{"formula": "cubic Y2O3", "sg": "Ia-3, no. 206", "case": "N-Si pair (N_{O}–Si_{Y}), charge -2, C1 symmetry, atom: the defect's Si, with 1 N, 2 O and 3 Y as neighbours", "xc": "r2SCAN", "on-site force constant (stiffest axis, with all other atoms held) [eV/Å²]": 33.2, "on-site force constant (middle axis, with all other atoms held) [eV/Å²]": 23.9, "on-site force constant (softest axis, with all other atoms held) [eV/Å²]": 19.9}